Relaxed structures from a DFT study of the aqueous half-reaction [TeO2F3(OH)]²⁻ + 2 H⁺ + 2 e⁻ ⇌ [TeOF3(OH)]²⁻ + H2O

They can include metastable forms and fragments. Learned potentials proposed many of the starting structures.

A dissolved species (3 F, 1 H, 2 O and 1 Te atoms, charge -2, singlet), relaxed in B3LYP-D4 in a continuum of water:
7
pbc="F F F"
Te -0.055 -0.303 0.41
F 1.853 -1.181 -0.006
F -1.962 0.596 0.794
F -0.973 -2.324 0.511
O 0.809 1.598 0.305
O -0.438 -0.306 -1.403
H 0.765 1.92 -0.612

A dissolved species (3 F, 3 H, 3 O and 1 Te atoms, charge -2, singlet), relaxed in B3LYP-D4 in a continuum of water:
10
pbc="F F F"
Te -0.199 0.194 -0.376
F 1.153 0.136 -2.233
F -0.712 2.123 0.964
F -1.987 -0.596 -1.502
O -1.137 -0.519 1.277
O 0.41 -1.715 -0.479
O 1.529 0.501 0.7
H 0.943 -1.754 -1.294
H 1.361 1.333 1.179
H -1.361 0.296 1.765

A dissolved species (3 F, 3 H, 3 O and 1 Te atoms, charge -2, singlet), relaxed in B3LYP-D4 in a continuum of water:
10
pbc="F F F"
Te -0.332 -0.404 0.035
F -2.586 0.216 -0.207
F -0.117 -1.937 -1.573
F 0.73 -1.741 1.679
O -0.314 1.151 1.397
O 1.654 -0.134 -0.208
O -0.358 0.925 -1.488
H 0.591 1.5 1.468
H 2.034 -0.728 0.466
H -1.303 1.15 -1.57

A dissolved species (3 F, 3 H, 3 O and 1 Te atoms, charge -2, singlet), relaxed in B3LYP-D4 in a continuum of water:
10
pbc="F F F"
Te 0.339 -0.046 0.261
F -0.329 0.349 2.454
F 1.157 -2.215 0.078
F 1.994 1.472 -0.359
O -0.912 1.541 0.092
O 0.292 -0.093 -1.766
O -1.342 -1.176 0.16
H -1.18 1.735 1.008
H 0.996 0.524 -2.036
H -1.014 -2.092 0.108

A dissolved species with 12 outer waters (3 F, 25 H, 14 O and 1 Te atoms, charge -2, singlet), relaxed in B3LYP-D4 in a continuum of water:
43
pbc="F F F"
Te 0.719 1.942 0.057
F 2.512 0.651 0.206
F -0.798 3.307 -0.21
F -1.088 0.392 0.477
O 2.003 3.424 -0.363
O 0.536 1.359 -1.708
H 2.356 3.312 -1.277
O -3.364 -2.511 1.439
H -4.198 -2.865 1.095
H -2.785 -2.397 0.641
O 2.25 -1.892 1.047
H 2.401 -0.976 0.721
H 1.798 -2.344 0.299
O -3.339 0.272 1.895
H -3.466 -0.702 1.839
H -2.524 0.421 1.36
O 0.813 -2.933 -1.109
H 1.07 -2.256 -1.789
H 1.008 -3.796 -1.505
O 2.628 2.56 -3.019
H 3.286 1.868 -2.797
H 1.783 2.131 -2.739
O 1.477 -0.9 -2.76
H 1.104 -0.926 -3.653
H 1.095 -0.079 -2.336
O 3.98 0.225 -2.035
H 3.57 0.42 -1.163
H 3.274 -0.294 -2.474
O -1.762 -1.898 -0.693
H -0.914 -2.375 -0.825
H -1.494 -1.017 -0.339
O -2.736 1.252 4.359
H -3.098 2.151 4.37
H -2.989 0.887 3.47
O 0.077 1.076 4.202
H -0.893 1.205 4.297
H 0.146 0.295 3.607
O -1.861 1.07 -2.914
H -1 1.206 -2.438
H -1.953 1.852 -3.476
O -0.007 -1.095 2.46
H -0.439 -0.589 1.736
H 0.821 -1.434 2.046
